- InGa₃As₄ (space group Amm2): HSE12s+SOC (remark: doubtful: it includes the strain energy of another functional's geometry) ΔH_mix relative to InAs (P42/mnm) and GaAs (P42/mnm) 19.12 meV atom⁻¹